DFT results

Cs2CuBrCl6 in I4/mmm, no. 139 was studied in PET-OMAD-S (machine-learned potential), where its C44 equals 3.60 GPa, its Voigt-Reuss-Hill Poisson ratio ν_VRH equals 0.306, its longitudinal wave speed cL in a polycrystal equals 2.582 km/s, its polycrystalline transverse sound velocity equals 1.364 km/s and its elastic Debye temperature θD equals 147.2 K.
Within GGA-PBEsol, the neutral point defect Va_{Y} (site 1 of 2) in YScN2 in P-3m1, no. 164 (calculated in a cell of 48 atoms) (remark: doubtful: the moment doesn't fit the electron count, so bands are partly filled on this k-mesh) is found to have a total spin magnetic moment of the cell of 1.126 Bohr magnetons and a maximum local spin moment of 0.168 Bohr magnetons.